We ran r²SCAN+DMFT on the frontier bands at 600 K, paramagnetic on Mo2MgO4 (space group Fd-3m) (bands: r2scan, kelvin: 600) and found that its paramagnet's gap by DMFT on the frontier bands is 2.5 eV and its paramagnet's lasting local moment along one axis by DMFT on the frontier bands is 2.9 μB.
When Ru2O5 (space group C2/c) (bands: r2scan, kelvin: 600) is calculated with r²SCAN+DMFT on the frontier bands at 600 K, paramagnetic, the paramagnet's gap by DMFT on the frontier bands is 0.0 eV.
When RuBi2Ba3O9 (space group P-1) (bands: r2scan, kelvin: 600) is calculated with r²SCAN+DMFT on the frontier bands at 600 K, paramagnetic, the paramagnet's gap by DMFT on the frontier bands is 2.2 eV and the paramagnet's lasting local moment along one axis by DMFT on the frontier bands is 3 μB.